Simulation summary

r2SCAN with semicore states predicts that an O atom (bonded to 3 In at 2.07 to 2.16 Å) in amorphous InGaZnO₄ with a low mass density of 5.24 g cm⁻³ (defect-free, quenched sample 5) (remark: such values missed their lab check; a learned potential made the glass) has a quadrupole coupling C_Q of ¹⁷O of 4.38 MHz.
r2SCAN gives an O atom (bonded to 1 In and 3 Zn; 2.69 Å from the defect) at interstitial H (charge -1; as H on metal; nearest metals In at 1.8 Å, In at 2.0 Å, In at 2.9 Å, Zn at 3.0 Å and Zn at 3.0 Å) in amorphous 1:1:2 indium-gallium-zinc oxide (remark: such values missed their lab check; a learned potential made the glass; usually not the lowest form at this charge; includes a lasting rearrangement of the glass) a quadrupole coupling C_Q of ¹⁷O of 1.98 MHz and a field-gradient asymmetry η of 0.36.
HSE06 on r2SCAN geometries gives an O atom (bonded to 2 In and 1 Zn at 2.06 to 2.13 Å) in amorphous 2:2:1 indium-gallium-zinc oxide (defect-free, quenched sample 3) (remark: such values missed their lab check; a learned potential made the glass) a quadrupole coupling C_Q of ¹⁷O of 6.35 MHz.
HSE06 on r2SCAN geometries gives an O atom (bonded to 3 In and 1 Zn; 3.50 Å from the defect) at an O vacancy holding one H (charge +1; as H on metal; the missing O was bonded to 4 In; nearest metals In at 2.0 Å, In at 2.1 Å, In at 2.2 Å, In at 2.8 Å and In at 3.7 Å) in amorphous 4:1:1 indium-gallium-zinc oxide (remark: such values missed their lab check; a learned potential made the glass) a quadrupole coupling C_Q of ¹⁷O of 1.69 MHz.
r2SCAN predicts that an O atom (bonded to 2 In and 1 Ga; 3.08 Å from the defect) at interstitial H (charge -1; as H on metal; nearest metals Ga at 1.6 Å, Ga at 2.4 Å, Ga at 2.7 Å, Ga at 2.8 Å and Zn at 3.4 Å) in amorphous In-Ga-Zn oxide (In:Ga:Zn = 1:2:1) (remark: such values missed their lab check; a learned potential made the glass; usually not the lowest form at this charge) has a quadrupole coupling C_Q of ¹⁷O of 5.65 MHz and a field-gradient asymmetry η of 0.17.
r2SCAN predicts that an O atom (bonded to 2 In, 1 Ga and 1 Zn; 3.04 Å from the defect) at interstitial H (charge -1; as H on metal; nearest metals Zn at 1.8 Å, In at 1.9 Å, Zn at 3.0 Å, Zn at 3.1 Å and In at 3.2 Å) in amorphous 4:2:3 indium-gallium-zinc oxide (remark: such values missed their lab check; a learned potential made the glass; usually not the lowest form at this charge) has a quadrupole coupling C_Q of ¹⁷O of 2.60 MHz and a field-gradient asymmetry η of 0.86.
HSE06 on r2SCAN geometries predicts that an O atom (bonded to 2 In and 1 Ga; 2.41 Å from the defect) at interstitial H (charge -1; as a hydroxyl; nearest metals Ga at 2.3 Å, In at 2.5 Å, In at 2.5 Å, In at 2.8 Å and Ga at 2.9 Å) in amorphous In-Ga-Zn oxide (In:Ga:Zn = 3:1:1) (remark: such values missed their lab check; a learned potential made the glass; it may ionize in a larger cell; metals trap two of the electrons, and in HSE06 such forms are almost never as stable as charge +1; includes a lasting rearrangement of the glass; the sign means little, as η is near 1) has a quadrupole coupling C_Q of ¹⁷O of -5.21 MHz.
r2SCAN with semicore states gives an O atom (bonded to 2 Ga and 1 Zn at 1.80 to 2.10 Å) in amorphous 1:3:2 indium-gallium-zinc oxide (defect-free, quenched sample 4) (remark: such values missed their lab check; a learned potential made the glass) a quadrupole coupling C_Q of ¹⁷O of 5.59 MHz.
r2SCAN gives an O atom (bonded to 2 Ga and 1 Zn; 3.47 Å from the defect) at interstitial H (charge -1; as a hydroxyl; nearest metals Zn at 2.5 Å, Zn at 2.6 Å, Zn at 2.7 Å, Ga at 2.8 Å and Ga at 2.8 Å) in amorphous 1:3:6 indium-gallium-zinc oxide (remark: such values missed their lab check; a learned potential made the glass; metals trap two of the electrons, and in HSE06 such forms are almost never as stable as charge +1) a quadrupole coupling C_Q of ¹⁷O of 4.46 MHz and a field-gradient asymmetry η of 0.58.
r2SCAN gives an O atom (bonded to 1 Ga and 2 Zn; 3.75 Å from the defect) at interstitial H (charge -1; as a hydroxyl; nearest metals Zn at 2.3 Å, In at 2.4 Å, In at 2.7 Å, In at 2.8 Å and In at 3.0 Å) in amorphous In-Ga-Zn oxide (In:Ga:Zn = 3:1:2) (remark: such values missed their lab check; a learned potential made the glass; metals trap two of the electrons, and in HSE06 such forms are almost never as stable as charge +1; includes a lasting rearrangement of the glass) a quadrupole coupling C_Q of ¹⁷O of -4.81 MHz and a field-gradient asymmetry η of 0.53.